DFT results

TlGa3(BO3)4 in R-3 / r2SCAN / shear modulus: 90 GPa / Young's modulus: 234 GPa
NaGdAg8Cd2Sn4Se8S8 in C2 / r2SCAN+rVV10 / formation energy: -0.53 eV per atom
Mg15Ni16CrO32 in I4/mmm / r2SCAN+U / density: 5.25 g/cm³
AlTaN2 in P63/mmc / r2SCAN / volume: 9.4 Å³ per atom